Computed values

crystal, space group, system, theory, remark, result
amorphous In-Ga-Zn oxide (In:Ga:Zn = 1:1:2), -, "O atom (bonded to 1 In, 1 Ga and 1 Zn; 3.07 Å from the defect) at an O vacancy (charge 0; the missing O was bonded to 1 In and 2 Zn; nearest metals Zn at 1.6 Å, Zn at 1.6 Å, In at 2.1 Å, Zn at 2.8 Å and In at 3.0 Å)", LAK on r2SCAN geometries, such values missed their lab check; a learned potential made the glass, quadrupole coupling C_Q of ¹⁷O 4.76 MHz
I transfer to the surface (TaI5* → TaI4* + I*) on the Al-terminated Al3Ta(110) slab with a preadsorbed H layer of 17.2 atoms nm⁻², -, slab area 1.4 × 10⁻¹⁴ cm² per cell, optB88-vdW//rev-vdW-DF2, the same calculation in rev-vdW-DF2 missed its lab check on clean surfaces' barriers; the surface itself rearranges; the search may have missed a lower arrangement of the layer; may include a further rebuilding of the surface; any barrier to entering the layer is left out, energy of the transition state relative to the gas-phase reactant -1.99 eV
magnesium oxide (MgO), -, "interstitial sodium atom (Na_i), charge state +1, free-carrier scattering neglected, defect concentration 1 × 10²⁰ cm⁻³", HSE06 (partly with r2SCAN force constants) + T-matrix and Boltzmann transport, the same calculation in r2SCAN missed its lab check on dopants that give free carriers; the defect's scattering is probably a little low, mean phonon-defect scattering rate from the force-constant change alone (2 THz) 1300 ns⁻¹; mean phonon-defect scattering rate from the force-constant change alone (3 THz) 400 ns⁻¹; mean phonon-defect scattering rate from the force-constant change alone (4 THz) 390 ns⁻¹; mean phonon-defect scattering rate from the force-constant change alone (6 THz) 330 ns⁻¹; mean phonon-defect scattering rate from the force-constant change alone (8 THz) 180 ns⁻¹; mean phonon-defect scattering rate from the force-constant change alone (12 THz) 300 ns⁻¹
CuAu-ordered AlGaAs2, -, "nickel on the gallium site (Ni_Ga), ordered alloy", HSE06, this method missed its lab check, highest stable charge 0.00 e
β-Si3N4, No. 176, "vanadium on the silicon site, charge -1, spin 1, about Cs symmetry, nucleus: Si with 4 N at 1.67 to 1.75 Å, 2.96 Å from the atom with the most spin, mean of 2 alike", DD-PBE0 on HSE06 geometries, the isotropic part lacks core polarization, isotropic ²⁹Si hyperfine coupling a -10.2 MHz; axial ²⁹Si hyperfine coupling b (A∥ = a + 2b) -0.79 MHz
transition state of the gas-phase protolysis MoHCp(CO)3 + HCl → MoCpCl(CO)3 + H2, -, singlet PES, ωB97X-D3(BJ), -, Mo-H distance (breaking bond) 2.16 Å; Mo-H Mayer bond order (breaking bond) 0.17; H-Cl distance (breaking bond) 1.94 Å; H-Cl Mayer bond order (breaking bond) 0.14; Mo-Cl distance (forming bond) 3.03 Å; Mo-Cl Mayer bond order (forming bond) 0.42
HfO2, -, "recoiling O atom, monoclinic baddeleyite structure, axes a < b < c, β = 99°, bonded to 4 Hf, 192-atom cell at 0 K, kicked about 3° off the line of one of its bonds, away from that neighbour, 43° from pointing at a bonded neighbour, 129° from the c axis, on a line that passes 0.9 Å from the O atom 3.7 Å ahead, one trajectory after a recoil of 35.7 eV", r2SCAN molecular dynamics, -, potential energy over the perfect crystal's (at 2.71 fs) 2.24 eV; potential energy over the perfect crystal's (at 3.81 fs) 4.21 eV; potential energy over the perfect crystal's (at 5.49 fs) 7.78 eV; potential energy over the perfect crystal's (at 8.5 fs) 11.22 eV; potential energy over the perfect crystal's (at 12.46 fs) 10.70 eV; potential energy over the perfect crystal's (at 18.64 fs) 12.88 eV
overall reaction 5 Mo(C6H6)2(g) + 6 SiH3Cl(g) → Mo5Si3(s) + 10 C6H6(g) + 3 SiCl2(g) + 9 H2(g), -, -, optB88-vdW//rev-vdW-DF2, "this method missed its lab check, putting depositions too far uphill", electronic reaction energy -6.91 eV; reaction free energy with each gas at 1 bar (200 °C) -14.39 eV; reaction free energy with each gas at 1 bar (300 °C) -15.86 eV; reaction free energy with each gas at 1 bar (400 °C) -17.34 eV